{"compound": "zirconium monogermanide", "space_group": "Cmcm, no. 63", "system": "+3% biaxial strain in the (001) plane, other dimensions held", "method": "HSE06", "mean density of states in a window of roughly ±0.2 eV centred on EF [states/eV per atom]": 0.318, "mean Fermi velocity ⟨vF⟩ [10⁵ m/s]": 4.696, "E_strain [meV/atom]": 30.85, "half-trace of the in-plane stress tensor (compression negative) [GPa]": 8.186}
{"compound": "TiMoRu3Ir3", "space_group": "P4mm, no. 99", "system": "on the lattice of TiMoRu3Ni3", "method": "revTPSS", "mean density of states in a window of roughly ±0.2 eV centred on EF [states/eV per atom]": 0.694}